Crystal & Theory & Computed least direct gap [eV] & lab value \\
\hline
claudetite (As$_{2}$O$_{3}$) & GGA-PBE & 4.22 & band gap 4.0 eV (monoclinic) \\